Calculated properties

Ca3In3S3ICl2 [Cm] / HSE06 hybrid DFT (remark: doubtful: it includes the strain energy of another functional's geometry) / excess enthalpy over a mechanical mixture of R3m CaInSCl and R3m CaInSI -0.300 meV/atom